{"formula": "cubic scandia", "case": "oxygen monovacancy paired with fluorine replacing oxygen, charge -3, atom: Sc with 4 O at 2.06 to 2.19 Å and 1 F at 2.53 Å, 2.0 Å from the defect", "xc": "r2SCAN ΔSCF", "remark": "such values missed their lab check, which had only other elements; less sure, as charge may have moved towards the hole", "core-level Sc 2p binding-energy shift (relative to the same site in the perfect crystal) [eV]": -3.19, "core-level Sc 2p binding-energy shift (relative to the mean over Sc's sites in the perfect crystal) [eV]": -3.21, "final-state (screening) part of the Sc 2p shift (relative to the same site in the perfect crystal) [eV]": -1.71}